With rev-vdW-DF2, we obtain for BF(ads) on B-precovered Mo(321) with an B areal density of 23.4 × 10^14 cm⁻² (1.11 nm² surface supercell) (remark: the layer has a lower arrangement that the search missed) a d_min(B_ads-B_surf) of 1.74 Å, a nearest surface Mo distance from adsorbate B of 2.69 Å and a B–F bond length in the adsorbate of 1.35 Å.